Calculated properties

formula, symmetry, case, functional, result
RbMg4P2As, "P4/mmm, #123", uniaxially strained by +3.6% along [100], HSE06, volume per atom 26 Å³/atom
RbLiCdO2, C2/m, -, r2SCANh, calculated minimum direct band gap 2.508 eV
Ba2Ag2In, Immm, -, WC, calculated bandgap energy 0.0 eV
SiGe9, I-4m2, +1.6% uniaxial strain along [110], HSE06, lowest zone-centre optic mode frequency (negative when imaginary) 67.41 cm^-1